MoTiS4 (space group #10), +3% biaxial strain parallel to (001)
functional: MS2
density of states within about 0.2 eV of the Fermi level: 0.607 states/eV per atom

B2 PdCa
functional: PBE+SOC
density of states within about 0.2 eV of the Fermi level: 0.388 states/eV per atom